Compound; Space group; Functional; Remark; E_f [eV atom⁻¹]
Ru12Al2Ga; #87; PBEsol; -; -0.04
CaIrP; #109; PBEsol; -; -0.94
Y5HfN6; #12; HSE06; doubtful: it includes the strain energy of another functional's geometry; -1.86
Mg5Ag4Cu; P4/mmm; PET-OMat-S (machine-learned potential); -; -0.22
NbNiCuAl; F-43m; r2SCAN+rVV10; -; -0.29
Cs2MoOBr5; #107; r2SCAN; -; -1.67
Ag5In; #155; SevenNet-l3i5 (machine-learned potential); -; -0.04
MnReAu2Ga4; #12; r2SCAN; doubtful: it includes the strain energy of another functional's geometry; -0.09
SrGa2O4; Fd-3m; PBEsol; -; -2.10
SrCa3S2Cl4; #6; HSE06+D3(BJ); -; -2.64
BaIrO4; C2/c; MACE-MPA-0 (machine-learned potential); doubtful: it relaxed to a cell whose proportions differ from the given one's by over 8%; -1.58
MgVGe; #129; OFR2; doubtful: it includes the strain energy of another functional's geometry; -0.28
HfPtGe; #189; r2SCAN+SOC; doubtful: it includes the strain energy of another functional's geometry; -0.90
FeCo2Ni2; #107; PET-OMat-S (machine-learned potential); -; -0.01
ZrNb2Ti3Ge2Si; #38; r2SCAN; -; -0.74
SrNiPb3; #107; PET-OMat-S (machine-learned potential); -; -0.22
Cu2ZnSiSSe3; #8; r2SCAN; -; -0.53
Mo2CoRh3Cu2; #21; r2SCAN; -; -0.03
Cu2Bi2HfO4SeS; #63; SevenNet-l3i5 (machine-learned potential); -; -1.42
Ca2Ta2Ni11Pd; #139; r2SCAN; -; -0.09
NiI3; #148; r2SCAN+rVV10; -; -0.47
Ni3Si4; R-3m; PBEsol; -; -0.48
LaGaAl2O6; P-1; SCAN; doubtful: it includes the strain energy of another functional's geometry; -3.15
Mg2SnGeN4; #7; PBEsol+D3(BJ); doubtful: it includes the strain energy of another functional's geometry; -0.76